1. TbMgGa (space group #189): r²SCAN+rVV10 heat of formation -0.58 eV/atom
2. Rb2CaCl4 (space group #139): r²SCAN+rVV10 heat of formation -2.52 eV/atom
3. Sr3TeO6 (space group R-3): r2SCAN bulk modulus B0 98 GPa
4. CaZn15Be16Te32 (space group #119): HSEsol bandgap calculated with spin–orbit coupling (SOC) 2.19 eV, ρ 5.40 g/cm^3, energy above the convex hull of competing phases 49 meV per atom
5. HfGa (space group #57): r2SCAN heat of formation -0.57 eV/atom
6. BiCrO3 (space group Pnma): r²SCAN+U+rVV10 bulk modulus B0 196 GPa
7. CdZnPb2Sb4 (space group #82): r²SCAN+rVV10 atomic volume 34.2 Å^3/atom
8. Li2Sr2Ni15(01-12) surface (space group #166): r2SCAN vacuum work function 3.44 eV
9. NbPd4Pt4 (space group I4/mmm): MS2 net spin moment 0.00 μB/atom
10. Ag2GeSe2S (space group #36), Ni_{i} center: the study of a defect (r²SCAN+rVV10, against HSE06's band edges) defect formation energy at mid-gap under the most favorable growth conditions 1.16 eV, midgap interstitial formation energy E_form relative to the elemental phase 0.58 eV
11. Nb4N5 (space group #87), Al_{i} center: r2SCAN (remark: sensitive to the k-mesh) E_bind (single Al interstitial) 0.71 eV, single-Al insertion potential 0.24 V
12. Zr2Fe3Si(0001) surface (space group #194): r2SCAN DFT-r2SCAN adsorption energy of atomic fluorine -2.248 eV